DFT results

Calculations on Ti-site Zr (site 1 of 3) in rhombohedral Ti5CN4 (R-3m) (20% Zr-doped) with PBEsol yield a lattice parameter a of 3.039 Å, a lattice parameter c of 37.26 Å, an avg. dopant–NN distance (6 neighbors) of 2.232 Å and a relative change in volume per atom of 5.431 %.
With LDA, we obtain for tetragonal BST50 (P4/mmm) a lattice parameter a of 5.524 Å, a lattice parameter c of 3.900 Å, a ρ_calc of 5.813 g/cm^3, an average nearest-neighbor distance of 2.111 Å and a Ti–neighbour distance averaged over the 6 closest atoms of 1.952 Å.
Calculations on a neutral Fe vacancy defect (next to 2 Fe and 10 Mn) in tetragonal Mn5Fe3 (I4/mmm) (32-atom supercell, Mn-rich conditions) with MACE-MPA-0 (machine-learned potential) yield a defect formation enthalpy ΔH_f of 2.20 eV.
With PBEsol, we obtain for As substituting for P in zinc-blende InP (F-43m) (1 in 16) a lattice parameter a of 5.891 Å, an avg. dopant–NN distance (4 neighbors) of 2.613 Å and a relative change in volume per atom of 0.655 %.
With AM05, we obtain for a (001)-oriented surface of rocksalt titanium mononitride (12.8 Å thick) a vacuum work function of 2.82 eV. Experimentally, TiN (Fm-3m) has a work function of 3.74 eV.
Calculations on orthorhombic CuSn4 (Ccce) with r2SCAN (remark: doubtful: it includes the strain energy of another functional's geometry) yield a heat of formation of 0.13 eV/atom.
With PBE, we obtain for cubic PdPt3 (Pm-3m) a shear modulus (VRH average) of 59.63 GPa, an isotropic Young's modulus in the Voigt–Reuss–Hill (VRH) scheme of 164.7 GPa, a highest Gamma-point phonon wavenumber of the calculated cell of 196.3 cm-1, an alloy formation energy referenced to the Fm-3m phases of palladium and platinum of -26.03 meV/atom, a Poisson's ratio (Voigt–Reuss–Hill average) of 0.381 and a longitudinal wave velocity of the polycrystalline aggregate of 4.085 km s⁻¹.
With MACE-MPA-0 (machine-learned potential), we obtain for hexagonal VSnH (P-6m2) (remark: doubtful: it relaxed to a cell whose proportions differ from the given one's by over 8%) a lowest ω_opt(Γ) (< 0 if imaginary) of 135.7 cm-1.